Calculated properties

When a Ga atom (neighbours O at 1.79, 1.80, 1.85 and 1.95 Å; nearest metal Ga at 2.73 Å; 2.97 Å from the defect) at interstitial H (charge +1; as a hydroxyl; nearest metals Ga at 2.4 Å, In at 2.6 Å, Ga at 2.7 Å, Ga at 2.9 Å and Ga at 3.0 Å) in non-crystalline In-Ga oxide of metal composition In:Ga = 1:5 is calculated with HSE06 on r²SCAN geometries (remark: such values missed their lab check; a learned potential made the glass), the ⁷¹Ga quadrupole coupling C_Q (eQV_zz/h) is 25.9 MHz and the EFG tensor asymmetry is 0.57. We ran r2SCAN on a Ga atom (bonded to 4 O at 1.78 to 1.87 Å) in amorphous Ga-Zn oxide (Ga:Zn = 5:1) (defect-free, quenched sample 5) (remark: such values missed their lab check; a learned potential made the glass; the sign means little, as η is near 1) and found that its ⁷¹Ga quadrupole coupling C_Q (eQV_zz/h) is -16.2 MHz and its EFG tensor asymmetry is 0.99. We ran r2SCAN on a Ga atom (bonded to 5 O; 2.55 Å from the defect) at interstitial H (charge -1; as H on metal; nearest metals Ga at 1.5 Å, Ga at 2.5 Å, Ga at 3.0 Å, Ga at 3.1 Å and Ga at 3.3 Å) in non-crystalline In-Ga oxide of metal composition In:Ga = 1:2 (remark: such values missed their lab check; a learned potential made the glass; usually not the lowest form at this charge) and found that its ⁷¹Ga quadrupole coupling C_Q (eQV_zz/h) is 20.3 MHz and its EFG tensor asymmetry is 0.27. When a Ga atom (bonded to 5 O at 1.88 to 2.02 Å) in amorphous Ga$_2$O$_3$ (sample 8, generated by quenching, no defect introduced) is calculated with r2SCAN (remark: such values missed their lab check; a learned potential made the glass; the sign means little, as η is near 1), the ⁷¹Ga quadrupole coupling C_Q (eQV_zz/h) is 12.5 MHz and the EFG tensor asymmetry is 0.97.